Calculated properties

Q: What does transition-state theory on HSE06-D3(BJ)//r²SCAN+rVV10 give for the reaction C4H11OSi* + H* → C4H12OSi at a full inhibitor layer of butylsilane (bound by SiH3(nBu) + H* → SiC4H11* + H2; 2.7 per nm²) on amorphous Al$_{2}$O$_{3}$ surface with an OH density of 7.2 nm⁻² (slab cell with a surface area of 1.11 nm²) (remark: r2SCAN+rVV10 missed its lab check on layers' densities and losses; one patch of a glass that a learned potential made; the reference surface relaxed to a lower form; the slab has a lower form)?
A: The Arrhenius activation energy of the forward reaction (250 °C) is 0.39 eV, the log10 of the rate constant of the forward reaction in s⁻¹ (250 °C) is 9.2, the log10 of the reverse rate constant in s⁻¹ (250 °C) is 12.5, the Arrhenius activation energy of desorption of the gaseous product (250 °C) is 1.37 eV and the log10 of the rate constant of desorption of the gaseous product in s⁻¹ (250 °C) is 5.5.

Task: estimate the transition-state theory on r²SCAN+rVV10 result for the reaction C3H9OSi* + H* → C3H10OSi at a full inhibitor layer of methoxytrimethylsilane (bound by SiMe3(OMe) + H* → SiC3H9* + CH4O; 2.5 per nm²) on amorphous HfO$_{2}$ surface with an OH density of 6.7 nm⁻² (slab cell with a surface area of 1.19 nm²) (remark: this method missed its lab check on layers' densities and losses; one patch of a glass that a learned potential made).
Answer: Arrhenius activation energy of the forward reaction (250 °C) 0.71 eV, log10 of the prefactor of the forward reaction in s⁻¹ (250 °C) 12.4, log10 of the rate constant of the forward reaction in s⁻¹ (250 °C) 5.6, Arrhenius activation energy of desorption of the gaseous product (250 °C) 1.41 eV, log10 of the prefactor of desorption of the gaseous product in s⁻¹ (250 °C) 18.4 and log10 of the rate constant of desorption of the gaseous product in s⁻¹ (250 °C) 4.8

Q: What does transition-state theory on optB88-vdW//r²SCAN+rVV10 give for the reaction CH3O3S* → CH3O2S* + O* at a full inhibitor layer of methanesulfonic acid (bound by MeSO3H → CH3SO3* + ½ H2; 5.4 per nm²) on bare copper(111) (slab cell with a surface area of 1.48 nm²) (remark: r2SCAN+rVV10 missed its lab check on layers' densities and losses; other bonds change too; the initial surface has a lower form)?
A: The Arrhenius activation energy of the forward reaction (250 °C) is 1.42 eV, the log10 of the rate constant of the forward reaction in s⁻¹ (250 °C) is -0.3 and the log10 of the forward rate per site in s⁻¹, ignoring the reverse reaction (250 °C) is -0.3.

Q: What does transition-state theory on r²SCAN+rVV10 give for the reaction C2H7ClNSi* + H* → C2H8ClNSi at a full inhibitor layer of dichlorodimethylsilane (bound by SiMe2Cl2 + H* → SiC2H6Cl* + HCl; 2.6 per nm²) on amorphous Si$_{3}$N$_{4}$ with 4.3×10¹⁴ cm⁻² NH$_{2}$ and 4.3×10¹⁴ cm⁻² NH (slab cell with a surface area of 1.16 nm²) (remark: this method missed its lab check on layers' densities and losses; its edge-sharing tetrahedra may be unusually reactive; one patch of a glass that a learned potential made; the products lie above the transition state; the slab has a lower form)?
A: The Arrhenius activation energy of the forward reaction (250 °C) is 2.30 eV, the log10 of the prefactor of the forward reaction in s⁻¹ (250 °C) is 13.1 and the log10 of the rate constant of the forward reaction in s⁻¹ (250 °C) is -9.1.